G0W0@r2SCAN (with r2SCAN's spin-orbit coupling added) gives Hf2 N2 O1 (P1) a computed lowest direct energy gap at the G0W0 level including spin–orbit interaction of 3.45 eV and a computed direct QP gap minus fundamental QP gap (G_0W_0, SOC included) of 0.21 eV.
G0W0@r2SCAN (with r2SCAN's spin-orbit coupling added) predicts that Ba2 Nb1 O6 Tl1 (I4/m) has a computed lowest direct energy gap at the G0W0 level including spin–orbit interaction of 4.05 eV and a computed direct QP gap minus fundamental QP gap (G_0W_0, SOC included) of 0.21 eV.
G0W0@r2SCAN predicts that Al2 Mg2 S5 (P-3m1) has a computed lowest direct energy gap at the G0W0 level including spin–orbit interaction of 3.98 eV and a computed direct QP gap minus fundamental QP gap (G_0W_0, SOC included) of 0.14 eV.
G0W0@r2SCAN (with r2SCAN's spin-orbit coupling added) gives orthorhombic zinc silicon nitride (Pna21) a computed lowest direct energy gap at the G0W0 level including spin–orbit interaction of 5.55 eV and a computed direct QP gap minus fundamental QP gap (G_0W_0, SOC included) of 0.32 eV.
G0W0@r2SCAN (with r2SCAN's spin-orbit coupling added) predicts that ordered Cd0.8Zn0.2S (I-4) has a computed lowest direct energy gap at the G0W0 level including spin–orbit interaction of 2.52 eV and a computed direct QP gap minus fundamental QP gap (G_0W_0, SOC included) of 0.00 eV.
G0W0@r2SCAN (with r2SCAN's spin-orbit coupling added) gives Ca1 Ga2 S2 Te2 (R-3m) a computed lowest direct energy gap at the G0W0 level including spin–orbit interaction of 2.59 eV and a computed direct QP gap minus fundamental QP gap (G_0W_0, SOC included) of 0.18 eV.
G0W0@r2SCAN predicts that CaV2O6 (I4/mmm) has a computed lowest direct energy gap at the G0W0 level including spin–orbit interaction of 3.13 eV and a computed direct QP gap minus fundamental QP gap (G_0W_0, SOC included) of 0.89 eV.
G0W0@r2SCAN (with r2SCAN's spin-orbit coupling added) predicts that B4 Ba3 Be4 O21 Si4 (Pc) has a computed lowest direct energy gap at the G0W0 level including spin–orbit interaction of 9.45 eV and a computed direct QP gap minus fundamental QP gap (G_0W_0, SOC included) of 0.18 eV.
G0W0@r2SCAN (with r2SCAN's spin-orbit coupling added) gives YAg3Te3 (R-3) a computed lowest direct energy gap at the G0W0 level including spin–orbit interaction of 1.68 eV and a computed direct QP gap minus fundamental QP gap (G_0W_0, SOC included) of 0.00 eV.
G0W0@r2SCAN (with r2SCAN's spin-orbit coupling added) gives B4As3P (I-42m) a computed lowest direct energy gap at the G0W0 level including spin–orbit interaction of 2.18 eV and a computed direct QP gap minus fundamental QP gap (G_0W_0, SOC included) of 0.21 eV.
G0W0@r2SCAN predicts that B3 C11 F2 Li5 (P3) has a computed lowest direct energy gap at the G0W0 level including spin–orbit interaction of 1.00 eV and a computed direct QP gap minus fundamental QP gap (G_0W_0, SOC included) of 0.02 eV.
G0W0@r2SCAN (with r2SCAN's spin-orbit coupling added) gives cinnabar-type mercury(II) telluride a computed lowest direct energy gap at the G0W0 level including spin–orbit interaction of 1.01 eV and a computed direct QP gap minus fundamental QP gap (G_0W_0, SOC included) of 0.07 eV.
G0W0@r2SCAN (with r2SCAN's spin-orbit coupling added) gives ordered GeSe0.5S0.5 (R3m) a computed lowest direct energy gap at the G0W0 level including spin–orbit interaction of 0.69 eV and a computed direct QP gap minus fundamental QP gap (G_0W_0, SOC included) of 0.11 eV.
G0W0@r2SCAN (with r2SCAN's spin-orbit coupling added) predicts that InGa2N3 (Cc) has a computed lowest direct energy gap at the G0W0 level including spin–orbit interaction of 1.99 eV and a computed direct QP gap minus fundamental QP gap (G_0W_0, SOC included) of 0.00 eV.
G0W0@r2SCAN (with r2SCAN's spin-orbit coupling added) predicts that Al1 Si1 Te3 (R-3) has a computed lowest direct energy gap at the G0W0 level including spin–orbit interaction of 1.84 eV and a computed direct QP gap minus fundamental QP gap (G_0W_0, SOC included) of 0.00 eV.
G0W0@r2SCAN (with r2SCAN's spin-orbit coupling added) predicts that Br3 Na1 Sr1 (R3c) has a computed lowest direct energy gap at the G0W0 level including spin–orbit interaction of 7.17 eV and a computed direct QP gap minus fundamental QP gap (G_0W_0, SOC included) of 0.00 eV.